Simulation summary

HSE06 on HSE06+D3(BJ) geometries gives an O atom (bonded to 4 Hf at 2.12 to 2.26 Å; 2.4 Å from the defect's centre; 6.5 Å into the amorphous HfO2 from the interface) at an O vacancy (charge 0; 4.2 Å into the amorphous HfO2 from the interface) in a stack of amorphous HfO2 on monolayer WSe2 (remark: one small model of the interface) an intrinsic-atomic-orbital (IAO) charge of O (ground state) of -0.77 e.
optB88-vdW//rev-vdW-DF2 predicts that AlH(CH3)2* → Al(CH3)2* + H* on Al/Sc-terminated Al3Sc(111) with 2.5 Me-amd per nm² (2.03 nm² cell, Me-amd: N,N'-dimethylacetamidinate) (remark: the same calculation in rev-vdW-DF2 missed its lab check on clean surfaces' barriers) has an activation barrier from the adsorbed reactant of 0.08 eV, a reverse activation barrier from the separately adsorbed products of 0.31 eV and an energy of the transition state relative to the gas-phase reactant of -1.61 eV.
LAK on r²SCAN geometries predicts that an H atom (of a hydroxyl; nearest O at 0.973 and 2.47 Å; its O has Ga at 1.93 Å (which has 4 O), Ga at 1.95 Å (4 O)) at an O vacancy with two H 3.4 and 5.8 Å away (charge +2; as one H on metal and a hydroxyl; the missing O was bonded to 2 Ga and 1 Zn; the metals nearest to the vacant site are Ga at 1.7 Å, Ga at 2.0 Å, Zn at 2.2 Å, Ga at 3.3 Å and Zn at 3.4 Å) in amorphous Ga-Zn oxide (Ga:Zn = 2:1) (remark: such values missed their lab check, which had only other elements; a learned potential made the glass; includes a lasting rearrangement of the glass) has a quadrupole coupling C_Q of ²H of 0.281 MHz and a field-gradient asymmetry η of 0.09.
ωB97X-D3(BJ) gives the transition state of the gas-phase oxidative addition TaHCp2 + CH4 → TaH2(CH3)Cp2 (on the singlet potential energy surface) a magnitude of the imaginary frequency of 946 cm-1 and a total Hirshfeld charge on the first reactant's atoms of 0.08 e.
RPBE on rescaled r²SCAN geometries predicts that a freestanding 1.7 nm thick membrane with (010) surface orientation, made of HfSi2 [#63] (slab of 11 atomic layers cleaved to leave Si 2.10 Å above the underlying Hf plane on each face) has a density of states at the Fermi level of 0.386 states/(eV atom).
r²SCAN+rVV10 gives the etch step NF3(g) → 2 F (each on 1 Sn) + NF (on 1 O) (NF3 breaking its N-F bond) on pristine rutile SnO2(110) (cell area 1.29 nm²) (remark: sensitive to the slab's thickness) a change in the cell's outward dipole (with the products adsorbed, from the surface before the step) of -0.18 e Å.
rev-vdW-DF2 predicts that an adsorbed Al atom on an isolated single layer of 2D arsenic in the buckled honeycomb phase (remark: depends on the cell's size; not checked against measurements) has a formation energy when neutral (from fcc Al) of 1.82 eV.
HSE06 hybrid DFT predicts that Ni on Al's site in zinc-blende AlAs [F-43m] (in its lowest form at each charge) (remark: not checked against measurements) has a transition level above the valence band top at a hydrostatic volume change of -1.5% (-1/-2) of 1.938 eV, a transition level above the valence band top at a hydrostatic volume change of +1.5% (-1/-2) of 1.932 eV, a transition level above the valence band top at -2% biaxial strain in the (001) plane in the most favourable orientation (-1/-2) of 1.876 eV, a transition level above the valence band top at +2% biaxial strain in the (001) plane in the most favourable orientation (-1/-2) of 1.808 eV, a transition level above the valence band top at -1% strain under uniaxial stress along [110] in the most favourable orientation (-1/-2) of 1.878 eV and a transition level above the valence band top at +1% strain under uniaxial stress along [110] in the most favourable orientation (-1/-2) of 1.922 eV.
r2SCAN meta-GGA predicts that Cu-for-Al substitution at the CSL interface of NiAl(110) and 3C-SiC(111) (Si-terminated) (ground-state solute site, one solute per 1.16 nm² of interface, lattice-matched at 10:14 surface cells with a 10.9° twist, SiC strained by 1.4% and -0.6%) (remark: an idealized interface, with no sites tried inside the SiC) has a shortest Cu-Si distance from the solute of 2.46 Å, a shortest Cu-Ni distance from the solute of 2.50 Å, a shortest Cu-Al distance from the solute of 2.60 Å, a shortest Cu-C distance from the solute of 3.13 Å, a Bader charge of the Cu solute of -0.25 e and a Hirshfeld magnetic moment of the Cu solute of 0.00 μB.
DLPNO-CCSD(T)/CBS//B3LYP-D4 plus ωB97M-V/SMD solvation predicts that the H2O2 + Si(OSiH3)4 reaction yielding Si(OOH)(OSiH3)3 + SiH3(OH) in water (in pure water, 1 M undissociated molecules, continuum solvation only) (remark: checked against only a few measurements) has a Gibbs energy of reaction at 25 °C of 33.1 kJ/mol.
ωB97X-D3(BJ) gives the gas-phase protolysis Ir(acac)(cod) + (CH3)2NNH2 → Ir(CH3N(CH3)NH)(cod) + Hacac (Hacac: acetylacetone (enol), acac: acetylacetonate, cod: 1,5-cyclooctadiene) a Ir-N distance (new bond in the first product) of 2.02 Å, a Ir-N Mayer bond order (new bond in the first product) of 1.23, a Hirshfeld charge on the Ir in the first product of 0.15 e, a H-O distance (new bond in the second product) of 1.01 Å and a H-O Mayer bond order (new bond in the second product) of 0.86.
binary-encounter-Bethe (BEB) theory on G0W0 levels//ωB97X-D3(BJ) predicts that gaseous TiH2Cl (name: chlorodihydridotitanium) (remark: not checked against measurements) has a total electron-impact ionization cross section at 10 eV of 0.0267 Å², a total electron-impact ionization cross section at 12 eV of 0.253 Å², a total electron-impact ionization cross section at 15 eV of 1.61 Å², a total electron-impact ionization cross section at 20 eV of 3.71 Å², a total electron-impact ionization cross section at 30 eV of 6.20 Å² and a total electron-impact ionization cross section at 50 eV of 7.95 Å².